Simulation summary

| crystal | space group | theory | κL along b at 300 K (r2SCAN, phonon BTE) [W/m·K] | c-axis phonon thermal conductivity κph at T = 300 K (Boltzmann transport equation, r²SCAN meta-GGA) [W/m·K] | phonon mean free path at which the normalized cumulative κL reaches 0.5 (BTE with r2SCAN, T = 300 K) [nm] | four-phonon contribution to the total scattering rate of heat-carrying phonons at 300 K (BTE, r2SCAN) [%] |
|---|---|---|---|---|---|---|
| ZrSnTe4 | Cmc21 | r2SCAN+rVV10 | 0.83 | 2.00 | 45.9 | 5.3 |